DFT results

Compound, Symmetry, Theory, Result
Nb2Cr3Mo, R-3m, DFT-LDA, volume 14.1 Å³ per atom
CuAgBi, "P6_3mc, hexagonal", r2SCAN meta-GGA, density of states N(E) averaged over approximately EF ± 0.2 eV 0.417 states/eV per atom